First-principles data

According to optB88-vdW//rev-vdW-DF2, CH3CH2CH2(ads) → CH3CHCH2(ads) + H(ads) on the Cu(111) surface (remark: the same calculation in rev-vdW-DF2 missed its lab check) has an activation energy (E_a) relative to the adsorbed reactant state of 0.70 eV.

According to RPBE//rev-vdW-DF2, the elementary step Mo((CH3)3CN)(NH2)* → Mo(NH2)* + (CH3)3CN* over β-Mo2N(001) with mixed Mo/N termination (remark: the program warned about an electronic state) has an activation energy (E_a) relative to the adsorbed reactant state of 1.71 eV.

According to optB88-vdW//rev-vdW-DF2, Ta(C2H5)Br4* → Ta(C2H4)Br4* + H* on the Al-terminated Al3Ta(110) surface (remark: the same calculation in rev-vdW-DF2 missed its lab check; the barrier may be too low, as DFT didn't follow the whole path) has an activation energy (E_a) relative to the adsorbed reactant state of 0.56 eV.

At the RPBE//rev-vdW-DF2 level, SiH3SiH2SiH2* → SiH2SiH2* + SiH3* over the Si-terminated (011) facet of PtSi (b < a < c) shows an activation energy (E_a) relative to the adsorbed reactant state of 0.72 eV.

According to optB88-vdW//rev-vdW-DF2, the reaction CN* → C* + N* on Si-terminated TiSi(210) (axes b < c < a) (remark: the same calculation in rev-vdW-DF2 missed its lab check) has an activation energy (E_a) relative to the adsorbed reactant state of 1.52 eV.

At the optB88-vdW//rev-vdW-DF2 level, CH2CHO(ads) → CHCHO(ads) + H(ads) on the W(110) surface (remark: the same calculation in rev-vdW-DF2 missed its lab check) shows an activation energy (E_a) relative to the adsorbed reactant state of 0.46 eV.

According to rev-vdW-DF2, cyclo[C(CCH3)CHCHCHCH]* -> cyclo[C(CCH3)CCHCHCH]* + H* on Si-terminated CoSi2(111) (remark: this method missed its lab check) has an activation energy (E_a) relative to the adsorbed reactant state of 0.50 eV.

At the rev-vdW-DF2 level, NH2* → NH* + H* on the Al-terminated Al3Ti(110) surface (remark: this method missed its lab check) shows an activation energy (E_a) relative to the adsorbed reactant state of 0.87 eV.

At the RPBE//rev-vdW-DF2 level, the reaction Ru(Me-amd)(CO)* → Ru(Me-amd)* + CO* on Ru(10-11) (Me-amd: N,N'-dimethylacetamidinate) (remark: close to its periodic image, so may depend on the cell's size) shows an activation energy (E_a) relative to the adsorbed reactant state of 0.34 eV.

According to r2SCAN+rVV10//rev-vdW-DF2, H2O(ads) → OH(ads) + H(ads) on the Rh(111) surface (remark: the same calculation in rev-vdW-DF2 missed its lab check; the slab's lower magnetic state isn't used) has an activation energy (E_a) relative to the adsorbed reactant state of 0.97 eV and a saddle-point energy with respect to the gaseous reactant of 0.32 eV.

According to optB88-vdW//rev-vdW-DF2, the reaction Al(CH3CH(CH2)CH3)(iPr-amd)* → Al(iPr-amd)* + CH3CH(CH2)CH3* on Al/Ni-terminated NiAl(110) (iPr-amd: N,N'-diisopropylacetamidinate) (remark: the same calculation in rev-vdW-DF2 missed its lab check) has an activation energy (E_a) relative to the adsorbed reactant state of 0.74 eV.

At the r2SCAN+rVV10//rev-vdW-DF2 level, CH3N(CH2)CH2(ads) → CH3N(CH)CH2(ads) + H(ads) on the Mo(110) surface (remark: the same calculation in rev-vdW-DF2 missed its lab check) shows an activation energy (E_a) relative to the adsorbed reactant state of 0.66 eV.

At the optB88-vdW//rev-vdW-DF2 level, CCO(ads) → C2(ads) + O(ads) on the Co(0001) surface (remark: the same calculation in rev-vdW-DF2 missed its lab check) shows an activation energy (E_a) relative to the adsorbed reactant state of 1.98 eV.

At the r2SCAN+rVV10//rev-vdW-DF2 level, the reaction ScBr* → Sc* + Br* on Al/Sc-terminated Al3Sc(111) precovered with 13.8 Al per nm² (1.16 nm² cell) (remark: the same calculation in rev-vdW-DF2 missed its lab check on clean surfaces' barriers) shows an activation energy (E_a) relative to the adsorbed reactant state of 1.42 eV, an E_a of the reverse step, with the products adsorbed apart as the reference of 0.13 eV and a transition-state destabilization relative to the clean surface, both energies referenced to the gas (positive = less stable) of 0.78 eV.

According to rev-vdW-DF2, the reaction SiHCl2* → SiHCl* + Cl* on Co/Si-terminated CoSi(100) (remark: this method missed its lab check) has an activation energy (E_a) relative to the adsorbed reactant state of 0.19 eV.

At the r2SCAN+rVV10//rev-vdW-DF2 level, the reaction SiF2I2* → SiFI2* + F* on Si-terminated C49-TiSi2(021) (axes a < c < b) (remark: the same calculation in rev-vdW-DF2 missed its lab check; the path may rise further; only an estimate, as no saddle converged) shows an activation energy (E_a) relative to the adsorbed reactant state of 0.65 eV and a saddle-point energy with respect to the gaseous reactant of 0.20 eV.